Calculated properties

Calculations on Rb₃NiO₂(O₂)₂ (C2/c) with r2SCAN+U yield a largest local moment of 0.78 μ_B, a saturation magnetic polarisation J_s of 0.17 T and a lowest energy among non-FM spin configurations, referenced to FM of 2 meV per magnetic atom.